formula, symmetry, system, functional, result
Ti₅Ag₃, "P-4m2, tetragonal", -, vdW-DF, DOS within ~0.2 eV of EF 1.274 states/eV per atom; near-EF spin polarization 20.37 %; maximum atom-resolved spin moment 0.873 μB
Ba₂Rh, "P6₃mc, hexagonal", -, optB88-vdW, DOS within ~0.2 eV of EF 0.686 states/eV per atom
L12 TiAl₃, -, +0.5% uniaxial deformation along [110], r2SCAN, DOS within ~0.2 eV of EF 0.553 states/eV per atom; mean carrier speed at the Fermi energy 5.398 10⁵ m/s; elastic strain energy 0.252 meV atom⁻¹; uniaxial stress σ (positive in tension) 0.999 GPa
CaAgCuSi2, I-4m2, at 1.5 GPa, r²SCAN-L, DOS within ~0.2 eV of EF 0.281 states/eV per atom
PdSe, "P4₂/mmc, tetragonal", -, r2SCAN, DOS within ~0.2 eV of EF 0.310 states/eV per atom; mean carrier speed at the Fermi energy 2.306 10⁵ m/s
W₃Rh₂Pt, "P3m1, trigonal", -, LDA, DOS within ~0.2 eV of EF 0.907 states/eV per atom
CuSn₂, "R-3m, rhombohedral", keeping the AuSn₂ lattice, HSE06, DOS within ~0.2 eV of EF 0.457 states/eV per atom
W₃Mo, "P4/mmm, tetragonal", -, HSE06, DOS within ~0.2 eV of EF 0.346 states/eV per atom; mean carrier speed at the Fermi energy 7.132 10⁵ m/s